{"formula": "HF adsorbed on bare MgO(100)", "case": "coverage 0.71 per nm², reacted: split into F (on Mg) and H (on O), 1 F-H bond opened", "xc": "r2SCAN+rVV10", "shortest bond from adsorbate F to surface Mg [Å]": 1.94, "shortest bond from adsorbate H to surface O [Å]": 1.04, "shortest hydrogen bond (O-H···F, from the surface's H to the acceptor) [Å]": 1.39}